gaseous VOBr3, name: tribromooxovanadium by G0W0@ωB97X-D3(BJ)//ωB97X-D3(BJ) (remark: not checked against measurements) → binding energy of occupied level 1 counted down from the HOMO, degenerate levels counted once 10.8 eV, binding energy of occupied level 2 counted down from the HOMO, degenerate levels counted once 11.1 eV, binding energy of occupied level 3 counted down from the HOMO, degenerate levels counted once 11.8 eV, binding energy of occupied level 4 counted down from the HOMO, degenerate levels counted once 12.1 eV, binding energy of occupied level 5 counted down from the HOMO, degenerate levels counted once 12.7 eV, binding energy of occupied level 6 counted down from the HOMO, degenerate levels counted once 13.2 eV
gaseous GeHEt3, name: triethylgermane by G0W0@ωB97X-D3(BJ)//ωB97X-D3(BJ) → binding energy of occupied level 1 counted down from the HOMO, degenerate levels counted once 9.9 eV, binding energy of occupied level 2 counted down from the HOMO, degenerate levels counted once 10.8 eV, binding energy of occupied level 3 counted down from the HOMO, degenerate levels counted once 12.4 eV, binding energy of occupied level 4 counted down from the HOMO, degenerate levels counted once 12.6 eV, binding energy of occupied level 5 counted down from the HOMO, degenerate levels counted once 12.9 eV, binding energy of occupied level 6 counted down from the HOMO, degenerate levels counted once 13.2 eV
gaseous MnMe(CO), name: carbonyl(methyl)manganese by G0W0@ωB97X-D3(BJ)//ωB97X-D3(BJ) (remark: not checked against measurements; a structure keeps a stray imaginary mode) → binding energy of occupied level 1 counted down from the HOMO, degenerate levels counted once 6.8 eV, binding energy of occupied level 2 counted down from the HOMO, degenerate levels counted once 9.2 eV, binding energy of occupied level 3 counted down from the HOMO, degenerate levels counted once 9.5 eV, binding energy of occupied level 4 counted down from the HOMO, degenerate levels counted once 10.5 eV, binding energy of occupied level 5 counted down from the HOMO, degenerate levels counted once 10.6 eV, binding energy of occupied level 6 counted down from the HOMO, degenerate levels counted once 11.2 eV
gaseous AlCpH, name: (cyclopentadienyl)hydridoaluminium by G0W0@ωB97X-D3(BJ)//ωB97X-D3(BJ) (remark: not checked against measurements) → binding energy of occupied level 1 counted down from the HOMO, degenerate levels counted once 6.7 eV, binding energy of occupied level 2 counted down from the HOMO, degenerate levels counted once 9.2 eV, binding energy of occupied level 3 counted down from the HOMO, degenerate levels counted once 9.6 eV, binding energy of occupied level 4 counted down from the HOMO, degenerate levels counted once 11.2 eV, binding energy of occupied level 5 counted down from the HOMO, degenerate levels counted once 11.9 eV, binding energy of occupied level 6 counted down from the HOMO, degenerate levels counted once 13.5 eV
gaseous SiCl(OH)2, name: chlorodihydroxosilicon by G0W0@ωB97X-D3(BJ)//ωB97X-D3(BJ) (remark: not checked against measurements) → binding energy of occupied level 1 counted down from the HOMO, degenerate levels counted once 8.9 eV, binding energy of occupied level 2 counted down from the HOMO, degenerate levels counted once 12.1 eV, binding energy of occupied level 3 counted down from the HOMO, degenerate levels counted once 12.1 eV, binding energy of occupied level 4 counted down from the HOMO, degenerate levels counted once 12.9 eV, binding energy of occupied level 5 counted down from the HOMO, degenerate levels counted once 13.2 eV, binding energy of occupied level 6 counted down from the HOMO, degenerate levels counted once 13.2 eV
gaseous Zn(dmae)2, name: bis(2-dimethylaminoethoxo)zinc by G0W0@ωB97X-D3(BJ)//ωB97X-D3(BJ) → binding energy of occupied level 1 counted down from the HOMO, degenerate levels counted once 8.4 eV
gaseous B(allyl)Cl2, name: (allyl)dichloroborane by G0W0@ωB97X-D3(BJ)//ωB97X-D3(BJ) → binding energy of occupied level 1 counted down from the HOMO, degenerate levels counted once 10.0 eV, binding energy of occupied level 2 counted down from the HOMO, degenerate levels counted once 11.7 eV, binding energy of occupied level 3 counted down from the HOMO, degenerate levels counted once 11.9 eV, binding energy of occupied level 4 counted down from the HOMO, degenerate levels counted once 12.2 eV, binding energy of occupied level 5 counted down from the HOMO, degenerate levels counted once 12.8 eV, binding energy of occupied level 6 counted down from the HOMO, degenerate levels counted once 13.0 eV
gaseous Cu(acac)(PMe3), name: (acetylacetonato)(trimethylphosphine)copper by G0W0@ωB97X-D3(BJ)//ωB97X-D3(BJ) (remark: not checked against measurements) → binding energy of occupied level 1 counted down from the HOMO, degenerate levels counted once 7.3 eV, binding energy of occupied level 2 counted down from the HOMO, degenerate levels counted once 7.7 eV, binding energy of occupied level 3 counted down from the HOMO, degenerate levels counted once 7.9 eV, binding energy of occupied level 4 counted down from the HOMO, degenerate levels counted once 8.5 eV, binding energy of occupied level 5 counted down from the HOMO, degenerate levels counted once 8.7 eV, binding energy of occupied level 6 counted down from the HOMO, degenerate levels counted once 9.6 eV
gaseous AlMe2(PH3), name: dimethyl(phosphine)aluminium by G0W0@ωB97X-D3(BJ)//ωB97X-D3(BJ) (remark: not checked against measurements) → binding energy of occupied level 1 counted down from the HOMO, degenerate levels counted once 6.2 eV, binding energy of occupied level 2 counted down from the HOMO, degenerate levels counted once 9.5 eV, binding energy of occupied level 3 counted down from the HOMO, degenerate levels counted once 9.7 eV, binding energy of occupied level 4 counted down from the HOMO, degenerate levels counted once 10.5 eV, binding energy of occupied level 5 counted down from the HOMO, degenerate levels counted once 10.7 eV, binding energy of occupied level 6 counted down from the HOMO, degenerate levels counted once 13.2 eV
gaseous ZnH(OMe), name: hydrido(methoxo)zinc by G0W0@ωB97X-D3(BJ)//ωB97X-D3(BJ) → binding energy of occupied level 1 counted down from the HOMO, degenerate levels counted once 10.0 eV
gaseous Hf(OEt)4, name: tetraethoxohafnium by G0W0@ωB97X-D3(BJ)//ωB97X-D3(BJ) (remark: not checked against measurements) → binding energy of occupied level 1 counted down from the HOMO, degenerate levels counted once 9.8 eV, binding energy of occupied level 2 counted down from the HOMO, degenerate levels counted once 10.5 eV, binding energy of occupied level 3 counted down from the HOMO, degenerate levels counted once 10.9 eV, binding energy of occupied level 4 counted down from the HOMO, degenerate levels counted once 13.2 eV, binding energy of occupied level 5 counted down from the HOMO, degenerate levels counted once 13.4 eV, binding energy of occupied level 6 counted down from the HOMO, degenerate levels counted once 13.6 eV
gaseous PMe2(tBu), name: (tert-butyl)dimethylphosphine by G0W0@ωB97X-D3(BJ)//ωB97X-D3(BJ) → binding energy of occupied level 1 counted down from the HOMO, degenerate levels counted once 8.4 eV, binding energy of occupied level 2 counted down from the HOMO, degenerate levels counted once 10.5 eV, binding energy of occupied level 3 counted down from the HOMO, degenerate levels counted once 11.3 eV, binding energy of occupied level 4 counted down from the HOMO, degenerate levels counted once 12.0 eV, binding energy of occupied level 5 counted down from the HOMO, degenerate levels counted once 13.1 eV, binding energy of occupied level 6 counted down from the HOMO, degenerate levels counted once 13.5 eV
gaseous RhOF2, name: difluorooxorhodium by G0W0@ωB97X-D3(BJ)//ωB97X-D3(BJ) (remark: not checked against measurements) → binding energy of occupied level 1 counted down from the HOMO, degenerate levels counted once 11.5 eV, binding energy of occupied level 2 counted down from the HOMO, degenerate levels counted once 11.6 eV, binding energy of occupied level 3 counted down from the HOMO, degenerate levels counted once 11.8 eV, binding energy of occupied level 4 counted down from the HOMO, degenerate levels counted once 12.0 eV, binding energy of occupied level 5 counted down from the HOMO, degenerate levels counted once 14.4 eV, binding energy of occupied level 6 counted down from the HOMO, degenerate levels counted once 14.8 eV
gaseous Mo(NtBu)2Me2, name: bis(tert-butylimido)dimethylmolybdenum by G0W0@ωB97X-D3(BJ)//ωB97X-D3(BJ) (remark: not checked against measurements) → binding energy of occupied level 1 counted down from the HOMO, degenerate levels counted once 8.5 eV, binding energy of occupied level 2 counted down from the HOMO, degenerate levels counted once 8.7 eV, binding energy of occupied level 3 counted down from the HOMO, degenerate levels counted once 9.9 eV, binding energy of occupied level 4 counted down from the HOMO, degenerate levels counted once 10.3 eV, binding energy of occupied level 5 counted down from the HOMO, degenerate levels counted once 10.3 eV, binding energy of occupied level 6 counted down from the HOMO, degenerate levels counted once 11.8 eV
gaseous SiPh(OMe)2, name: dimethoxo(phenyl)silicon by G0W0@ωB97X-D3(BJ)//ωB97X-D3(BJ) (remark: not checked against measurements) → binding energy of occupied level 1 counted down from the HOMO, degenerate levels counted once 7.5 eV, binding energy of occupied level 2 counted down from the HOMO, degenerate levels counted once 9.1 eV, binding energy of occupied level 3 counted down from the HOMO, degenerate levels counted once 9.3 eV, binding energy of occupied level 4 counted down from the HOMO, degenerate levels counted once 10.8 eV, binding energy of occupied level 5 counted down from the HOMO, degenerate levels counted once 11.2 eV, binding energy of occupied level 6 counted down from the HOMO, degenerate levels counted once 11.4 eV
gaseous MoPhF5, name: pentafluoro(phenyl)molybdenum by G0W0@ωB97X-D3(BJ)//ωB97X-D3(BJ) (remark: not checked against measurements) → binding energy of occupied level 1 counted down from the HOMO, degenerate levels counted once 9.9 eV, binding energy of occupied level 2 counted down from the HOMO, degenerate levels counted once 10.0 eV, binding energy of occupied level 3 counted down from the HOMO, degenerate levels counted once 11.5 eV, binding energy of occupied level 4 counted down from the HOMO, degenerate levels counted once 13.0 eV, binding energy of occupied level 5 counted down from the HOMO, degenerate levels counted once 13.5 eV, binding energy of occupied level 6 counted down from the HOMO, degenerate levels counted once 13.6 eV
gaseous SiCl(NH2), name: amidochlorosilicon by G0W0@ωB97X-D3(BJ)//ωB97X-D3(BJ) → binding energy of occupied level 1 counted down from the HOMO, degenerate levels counted once 9.6 eV, binding energy of occupied level 2 counted down from the HOMO, degenerate levels counted once 11.0 eV, binding energy of occupied level 3 counted down from the HOMO, degenerate levels counted once 11.9 eV, binding energy of occupied level 4 counted down from the HOMO, degenerate levels counted once 12.3 eV, binding energy of occupied level 5 counted down from the HOMO, degenerate levels counted once 14.0 eV, binding energy of occupied level 6 counted down from the HOMO, degenerate levels counted once 17.6 eV
gaseous GeCl2(py), name: dichloro(pyridine)germanium by G0W0@ωB97X-D3(BJ)//ωB97X-D3(BJ) → binding energy of occupied level 1 counted down from the HOMO, degenerate levels counted once 8.9 eV, binding energy of occupied level 2 counted down from the HOMO, degenerate levels counted once 10.3 eV, binding energy of occupied level 3 counted down from the HOMO, degenerate levels counted once 10.5 eV, binding energy of occupied level 4 counted down from the HOMO, degenerate levels counted once 10.8 eV, binding energy of occupied level 5 counted down from the HOMO, degenerate levels counted once 10.9 eV, binding energy of occupied level 6 counted down from the HOMO, degenerate levels counted once 11.4 eV
gaseous SeH(NH2), name: amidohydridoselenium by G0W0@ωB97X-D3(BJ)//ωB97X-D3(BJ) → binding energy of occupied level 1 counted down from the HOMO, degenerate levels counted once 9.3 eV, binding energy of occupied level 2 counted down from the HOMO, degenerate levels counted once 10.6 eV, binding energy of occupied level 3 counted down from the HOMO, degenerate levels counted once 12.6 eV, binding energy of occupied level 4 counted down from the HOMO, degenerate levels counted once 15.3 eV, binding energy of occupied level 5 counted down from the HOMO, degenerate levels counted once 17.2 eV
gaseous SnMe(NH2)2, name: diamido(methyl)tin by G0W0@ωB97X-D3(BJ)//ωB97X-D3(BJ) (remark: not checked against measurements) → binding energy of occupied level 1 counted down from the HOMO, degenerate levels counted once 7.4 eV, binding energy of occupied level 2 counted down from the HOMO, degenerate levels counted once 9.1 eV, binding energy of occupied level 3 counted down from the HOMO, degenerate levels counted once 9.7 eV, binding energy of occupied level 4 counted down from the HOMO, degenerate levels counted once 9.8 eV, binding energy of occupied level 5 counted down from the HOMO, degenerate levels counted once 10.5 eV, binding energy of occupied level 6 counted down from the HOMO, degenerate levels counted once 10.8 eV
gaseous InH2, name: indium dihydride by G0W0@ωB97X-D3(BJ)//ωB97X-D3(BJ) (remark: not checked against measurements) → binding energy of occupied level 1 counted down from the HOMO, degenerate levels counted once 7.7 eV, binding energy of occupied level 2 counted down from the HOMO, degenerate levels counted once 10.3 eV, binding energy of occupied level 3 counted down from the HOMO, degenerate levels counted once 11.0 eV, binding energy of occupied level 4 counted down from the HOMO, degenerate levels counted once 13.5 eV, binding energy of occupied level 5 counted down from the HOMO, degenerate levels counted once 14.2 eV, binding energy of occupied level 6 counted down from the HOMO, degenerate levels counted once 24.7 eV
gaseous FeS, name: iron monosulfide by G0W0@ωB97X-D3(BJ)//ωB97X-D3(BJ) (remark: not checked against measurements) → binding energy of occupied level 1 counted down from the HOMO, degenerate levels counted once 8.3 eV, binding energy of occupied level 2 counted down from the HOMO, degenerate levels counted once 8.5 eV, binding energy of occupied level 3 counted down from the HOMO, degenerate levels counted once 8.6 eV, binding energy of occupied level 4 counted down from the HOMO, degenerate levels counted once 9.4 eV, binding energy of occupied level 5 counted down from the HOMO, degenerate levels counted once 9.9 eV, binding energy of occupied level 6 counted down from the HOMO, degenerate levels counted once 10.9 eV
gaseous Ni(EtCp)H, name: (ethylcyclopentadienyl)hydridonickel by G0W0@ωB97X-D3(BJ)//ωB97X-D3(BJ) (remark: not checked against measurements) → binding energy of occupied level 1 counted down from the HOMO, degenerate levels counted once 8.1 eV, binding energy of occupied level 2 counted down from the HOMO, degenerate levels counted once 8.5 eV, binding energy of occupied level 3 counted down from the HOMO, degenerate levels counted once 8.9 eV, binding energy of occupied level 4 counted down from the HOMO, degenerate levels counted once 9.3 eV, binding energy of occupied level 5 counted down from the HOMO, degenerate levels counted once 9.6 eV, binding energy of occupied level 6 counted down from the HOMO, degenerate levels counted once 9.8 eV
gaseous LiBr, name: lithium bromide by G0W0@ωB97X-D3(BJ)//ωB97X-D3(BJ) → binding energy of occupied level 1 counted down from the HOMO, degenerate levels counted once 9.2 eV
gaseous ZrCl2Br2, name: dibromodichlorozirconium by G0W0@ωB97X-D3(BJ)//ωB97X-D3(BJ) (remark: not checked against measurements) → binding energy of occupied level 1 counted down from the HOMO, degenerate levels counted once 11.3 eV, binding energy of occupied level 2 counted down from the HOMO, degenerate levels counted once 11.5 eV, binding energy of occupied level 3 counted down from the HOMO, degenerate levels counted once 11.9 eV, binding energy of occupied level 4 counted down from the HOMO, degenerate levels counted once 12.3 eV, binding energy of occupied level 5 counted down from the HOMO, degenerate levels counted once 12.3 eV, binding energy of occupied level 6 counted down from the HOMO, degenerate levels counted once 12.7 eV
gaseous SbFBr, name: bromofluoroantimony by G0W0@ωB97X-D3(BJ)//ωB97X-D3(BJ) (remark: not checked against measurements) → binding energy of occupied level 1 counted down from the HOMO, degenerate levels counted once 8.5 eV, binding energy of occupied level 2 counted down from the HOMO, degenerate levels counted once 11.1 eV, binding energy of occupied level 3 counted down from the HOMO, degenerate levels counted once 11.2 eV, binding energy of occupied level 4 counted down from the HOMO, degenerate levels counted once 11.5 eV, binding energy of occupied level 5 counted down from the HOMO, degenerate levels counted once 11.6 eV, binding energy of occupied level 6 counted down from the HOMO, degenerate levels counted once 11.7 eV
gaseous Ru(MeCp)(NH2), name: amido(methylcyclopentadienyl)ruthenium by G0W0@ωB97X-D3(BJ)//ωB97X-D3(BJ) (remark: not checked against measurements) → binding energy of occupied level 1 counted down from the HOMO, degenerate levels counted once 7.0 eV, binding energy of occupied level 2 counted down from the HOMO, degenerate levels counted once 7.3 eV, binding energy of occupied level 3 counted down from the HOMO, degenerate levels counted once 7.5 eV, binding energy of occupied level 4 counted down from the HOMO, degenerate levels counted once 8.9 eV, binding energy of occupied level 5 counted down from the HOMO, degenerate levels counted once 9.3 eV, binding energy of occupied level 6 counted down from the HOMO, degenerate levels counted once 10.1 eV
gaseous AlF3(NHMe2), name: (dimethylamine)trifluoroaluminium by G0W0@ωB97X-D3(BJ)//ωB97X-D3(BJ) → binding energy of occupied level 1 counted down from the HOMO, degenerate levels counted once 12.8 eV
gaseous MoEt, name: ethylmolybdenum by G0W0@ωB97X-D3(BJ)//ωB97X-D3(BJ) (remark: not checked against measurements) → binding energy of occupied level 1 counted down from the HOMO, degenerate levels counted once 7.3 eV, binding energy of occupied level 2 counted down from the HOMO, degenerate levels counted once 7.9 eV, binding energy of occupied level 3 counted down from the HOMO, degenerate levels counted once 8.2 eV, binding energy of occupied level 4 counted down from the HOMO, degenerate levels counted once 8.8 eV, binding energy of occupied level 5 counted down from the HOMO, degenerate levels counted once 9.3 eV, binding energy of occupied level 6 counted down from the HOMO, degenerate levels counted once 12.1 eV
gaseous Sb(SiMe3)Cl2, name: dichloro(trimethylsilyl)antimony by G0W0@ωB97X-D3(BJ)//ωB97X-D3(BJ) → binding energy of occupied level 1 counted down from the HOMO, degenerate levels counted once 8.7 eV
gaseous Al(NH3), name: amminealuminium by G0W0@ωB97X-D3(BJ)//ωB97X-D3(BJ) (remark: not checked against measurements; a structure keeps a stray imaginary mode) → binding energy of occupied level 1 counted down from the HOMO, degenerate levels counted once 5.0 eV, binding energy of occupied level 2 counted down from the HOMO, degenerate levels counted once 8.2 eV, binding energy of occupied level 3 counted down from the HOMO, degenerate levels counted once 9.0 eV, binding energy of occupied level 4 counted down from the HOMO, degenerate levels counted once 14.0 eV, binding energy of occupied level 5 counted down from the HOMO, degenerate levels counted once 18.2 eV, binding energy of occupied level 6 counted down from the HOMO, degenerate levels counted once 29.3 eV
gaseous Nb(OEt)2, name: diethoxoniobium by G0W0@ωB97X-D3(BJ)//ωB97X-D3(BJ) (remark: not checked against measurements) → binding energy of occupied level 1 counted down from the HOMO, degenerate levels counted once 6.9 eV, binding energy of occupied level 2 counted down from the HOMO, degenerate levels counted once 7.1 eV, binding energy of occupied level 3 counted down from the HOMO, degenerate levels counted once 10.3 eV, binding energy of occupied level 4 counted down from the HOMO, degenerate levels counted once 11.0 eV, binding energy of occupied level 5 counted down from the HOMO, degenerate levels counted once 13.3 eV, binding energy of occupied level 6 counted down from the HOMO, degenerate levels counted once 13.3 eV